## In6BAs7 in R3m
LDA results
remark: doubtful: it includes the strain energy of another functional's geometry
formation energy from the elements: 0.0 eV/atom

## SrCaS2 in R-3m
LDA results
formation energy from the elements: -2.3 eV/atom

## AlSiSe in R-3m
optB88-vdW results
formation energy from the elements: -0.6 eV/atom

## BeCuF4 in P2_1/c
PBEsol results
formation energy from the elements: -2.2 eV/atom

## Sb4Al4P3As5 in Cm
MACE-MPA-0 (machine-learned potential) results
formation energy from the elements: -0.1 eV/atom

## Nb3MoCN2 in Immm
HSE06 results
formation energy from the elements: -0.8 eV/atom

## Ti3TaCN3 in P4/mmm
PBEsol results
formation energy from the elements: -1.6 eV/atom

## Ti2Ge in P-62m
HSE06 results
remark: doubtful: it includes the strain energy of another functional's geometry
formation energy from the elements: -0.7 eV/atom

## HfZrPd2Cu2Al2 in P-4m2
WC results
formation energy from the elements: -0.6 eV/atom

## Ga4PAs2Sb in Pmm2
MS1 results
formation energy from the elements: -0.3 eV/atom

## BaLu3 in P4/mmm
LDA results
remark: doubtful: it includes the strain energy of another functional's geometry
formation energy from the elements: 0.2 eV/atom

## CsMgTlF4 in I4mm
PET-MAD-S 1.6 (machine-learned potential) results
formation energy from the elements: -3.1 eV/atom